First-principles data

purple plague (AuAl2) (space group Fm-3m) (-2% biaxial strain in the (111) plane) was studied in SCAN, where its density of states within about 0.2 eV of the Fermi level equals 0.285 states/eV per atom, its mean Fermi velocity equals 11.04 10⁵ m/s, its energy relative to the unstrained cell equals 10.04 meV/atom and its mean in-plane stress, positive in tension equals -4.484 GPa. PbSnO2 (space group No. 59) was studied in sX-LDA, where its onset of strong absorption (10 per μm) equals 0.830 eV, its reflectance at 589 nm equals 19.55 %, its refractive index at 589 nm equals 2.390, its extinction coefficient at 589 nm equals 0.624, its refractive index at 193 nm equals 1.682 and its extinction coefficient at 193 nm equals 1.402. HfTaW2Si4 (space group Pmmm) was studied in PET-OMat-S (machine-learned potential), where its volume equals 15.6 Å³ per atom. Within PET-OMAD-S (machine-learned potential), CaSn2Bi2 (space group No. 166) is found to have a bulk modulus of 37 GPa. Within HSE06+D3, Bi2Se3 (space group No. 12) (pressurized to 2 GPa) is found to have a longest distance from Bi to its first shell of neighbours of 3.044 Å and a change in volume of -8.636 %. Nb2AuAl3 (space group R-3m) was studied in r2SCAN, where its elastic constant C44 equals 112.8 GPa, its Poisson's ratio (Hill average) equals 0.220, its longitudinal speed of sound in a polycrystal equals 6.308 km/s, its transverse speed of sound in a polycrystal equals 3.778 km/s and its elastic Debye temperature equals 493.7 K. Within rSCAN, CTe2 (space group No. 60) (pressurized to 2 GPa) is found to have a calculated band gap of 0.00 eV. ZrHf4Co (space group No. 123) (under uniaxial strain of -1.2% in the [001] direction) was studied in r2SCAN, where its calculated band gap equals 0.00 eV. FePd2 (space group Pnma) was studied in PBEsol, where its density of states within about 0.4 eV of the Fermi level equals 0.870 states/eV per atom, its spin polarisation near the Fermi level equals -57.35 % and its largest spin moment on one atom equals 3.096 μB. GeSi6C (space group No. 38) (under uniaxial strain of +1.5% in the [001] direction) was studied in r2SCAN, where its longest distance from Ge to its first shell of neighbours equals 2.370 Å and its mean transverse strain equals -0.383 %. Ga2SiO5 (space group No. 62) (pressurized to 9 GPa) was studied in r2SCAN, where its volume equals 10.7 Å³ per atom. TaNb5C6 (space group No. 38) was studied in r2SCAN, where its formation energy equals -0.27 eV per atom. Ni3PtPd3Al (space group No. 15) was studied in PBEsol, where its lattice constant a equals 5.252 Å, its lattice constant b equals 15.07 Å, its lattice constant c equals 5.249 Å, its density equals 11.48 g/cm³, its mean distance to the nearest neighbour equals 2.592 Å and its β of the conventional cell equals 92.32 °. Within PBEsol, NaLiCuF6 (space group No. 163) is found to have a density of states within about 0.4 eV of the Fermi level of 0.350 states/eV per atom, a spin polarisation near the Fermi level of 77.52 %, a largest spin moment on one atom of 0.496 μB and an energy relative to the P312 order of -0.980 meV/atom. Hg3Zn5S6Te2 (space group No. 156) was studied in HISS+SOC, where its calculated band gap equals 0.66 eV. Pd3NiSn2Sb6 (space group No. 148) ((10-10)-plane biaxial strain: +1.5%, cell clamped out of plane) was studied in BEEF-vdW, where its calculated band gap equals 0.00 eV.